First-principles data

With r²SCAN, we obtain for W4Cr (I4/m) a colour CIELAB (L*) of 80, a colour CIELAB (a*) of 1, a colour CIELAB (b*) of 1 and a colour CIELAB (C*) of 2.
Calculations on Cs2Cu2NiF6 (C2/m) with r2SCAN+U shifted to the HSE06 gap yield a refractive index at 589 nm (along b) of 1.63, a refractive index at 589 nm (along a) of 1.67 and a refractive index at 589 nm (perpendicular to the ab plane) of 1.78.